{"formula": "orthorhombic Sn2MnSbS5", "sg": "#36", "xc": "r2SCAN+rVV10", "occupied Sb 5s band centre relative to EF [eV]": -8.35, "Sb 5p electron count per atom (filled states)": 2.3, "S 3p electron count per atom (filled states)": 4.6, "occupied S 3p band centre relative to EF [eV]": -3.06}
{"formula": "Ba2HfTiS6", "sg": "R-3m", "xc": "r2SCAN", "shortest Ti–S bond length [Å]": 2.40, "shortest Hf–S bond length [Å]": 2.47, "shortest Ba–S bond length [Å]": 3.46}
{"formula": "Pd3SnO6", "sg": "Cmmm", "xc": "r2SCAN", "O 2p electron count per atom (filled states)": 4.9, "occupied O 2p band centre relative to EF [eV]": -5.00}
{"formula": "Mo2Ni9Zn", "sg": "P4/mmm", "xc": "r2SCAN", "optical absorption per unit volume of a small spherical particle in water between 400 and 700 nm [μm²/μm³]": 8.9, "optical absorption per unit volume of a small spherical particle in water between 700 and 1350 nm [μm²/μm³]": 2.4}
{"formula": "monoclinic Sn3NiY3", "sg": "#12", "case": "119Sn Mössbauer spectroscopy", "xc": "r2SCAN", "average isomer shift relative to CaSnO3 or SnO2 [mm/s]": 1.81}
{"formula": "tetragonal NbNiON", "sg": "#129", "xc": "r2SCAN", "shortest Nb–O bond length [Å]": 2.11, "shortest Ni–N bond length [Å]": 2.16}
{"formula": "CoMo2Sb2O10", "sg": "C2/c", "xc": "r2SCAN+U", "net magnetization [μB per atom]": 0.20}
{"formula": "triclinic ScRbHBP2O9", "sg": "#2", "xc": "r2SCAN", "elastic shear modulus [GPa]": 35.4, "E [GPa]": 88.6, "Poisson coefficient": 0.25, "theoretical density [g/cm³]": 3.11, "inverse volume compressibility [GPa]": 56.1, "universal anisotropy factor AU": 0.94}